At the r2SCAN+rVV10 level, Ca3Tl4Al2 (C2/m) shows a ΔHf of -0.32 eV per atom. At the TASK level, Cs2CdPb (Cmcm) shows a theoretical width of the largest electronic gap close to EF of 0.920 eV and a theoretical electronic gap between occupied and empty levels of 0.920 eV. According to r2SCAN+SOC, the tetragonal K2LaReN4 (1 0 0) surface (I-4, No. 82) (slab thickness = 12.1 Å) has an EA of 1.68 eV. According to LDA, Hf incorporated on the vanadium sublattice (Hf_V) in tetragonal VRu2Zn (P4/mmm, No. 123) (25% Hf doping) has an electronic DOS in a window of about ±0.4 eV centered on the Fermi energy of 0.756 states/eV per atom. According to BEEF-vdW, a neutral In antisite on the As site (In_As) (next to 3 Ga and 1 In) in monoclinic ordered In0.5Ga1.5NAs (Pm, No. 6) (simulation box of 32 atoms) has an electronic DOS in a window of about ±0.4 eV centered on the Fermi energy of 0.168 states/eV per atom. At the SOGGA level, Ag incorporated on the Mg sublattice (Ag_Mg) (site 1 of 3) in trigonal ordered Mg0.375Cd0.125Zn0.5S (P3m1, No. 156) (substituted fraction x = 1/9) (remark: doubtful: it includes the strain energy of another functional's geometry) shows a ΔE_sub of 3.61 eV. According to r2SCAN, S incorporated on the Se sublattice (S_Se) in orthorhombic CuAlSeTe (I2_12_12_1, No. 24) (substituted fraction x = 1/8) has an a-axis length of 5.815 angstrom, a lattice parameter b of 5.821 angstrom, a c of 11.45 angstrom, a ⟨d⟩ from the doped site to its 4 NNs of 2.325 angstrom and a per-atom volume change ΔV/V0 of -0.937 %. At the HSEsol level, rhombohedral Al2W5 (R-3m, No. 166) shows an electronic DOS in a window of about ±0.4 eV centered on the Fermi energy of 0.513 states/eV per atom.